Computed values

r²SCAN+SOC gives MoW5 (P-3m1) a DOS near EF (about ±0.2 eV) of 0.433 states/eV per atom.

r²SCAN+D3(BJ) predicts that Ga4Ca (I4/mmm) has a DOS near EF (about ±0.2 eV) of 0.175 states/eV per atom.